Computed values

crystal  system  method  longest intra-adsorbate Rh-C bond length [Å]  length of the longest C-C bond within the adsorbed species [Å]
Rh(C2H4)2Cp adsorbed on Rh(211) precovered with 7.9 NH per nm²  in-plane cell area 1.78 nm²  rev-vdW-DF2  2.28  1.44